DFT results

Calculations on Mg2MnAl3 [Cmcm] with r²SCAN yield a logarithmic derivative of the magnetic moment with respect to volume of 1.09 and a bulk modulus under hydrostatic loading of 70.7 GPa.

Calculations on Ba4AuTe3 [No. 47] with r2SCAN+rVV10 yield a logarithmic derivative of the magnetic moment with respect to volume of 0.55 and a bulk modulus under hydrostatic loading of 30.9 GPa.